The point defect W_Ga in gallium nitride (GaN) (charge +1, spin 1, about C3v symmetry, nucleus: N with 1 W at 1.98 Å and 3 Ga at 1.98 to 1.99 Å, 1.98 Å from the atom with the most spin, mean of 3 alike) was studied in PBEsol on HSE06 geometries, where its isotropic part of the nitrogen-14 hyperfine tensor equals -2.20 MHz, its axial part b of the ¹⁴N hyperfine interaction (A∥ = a_iso + 2b) equals 0.66 MHz, its quadrupolar coupling constant CQ for nitrogen-14 equals -0.69 MHz and its atomic spin population (Voronoi partitioning) equals 0.078 electrons.
The point defect Se_N in aluminum nitride (AlN) (charge 0, spin 1/2, about Cs symmetry, nucleus: N with 4 Al at 1.85 to 1.90 Å, 3.25 Å from the atom with the most spin) was studied in HSE06 hybrid DFT, where its isotropic part of the nitrogen-14 hyperfine tensor equals 32.0 MHz, its axial part b of the ¹⁴N hyperfine interaction (A∥ = a_iso + 2b) equals 2.10 MHz, its quadrupolar coupling constant CQ for nitrogen-14 equals -0.24 MHz, its quadrupole asymmetry parameter equals 0.45, its atomic spin population (Voronoi partitioning) equals 0.059 electrons and its s-orbital spin population in the atom's PAW sphere equals 0.010 electrons.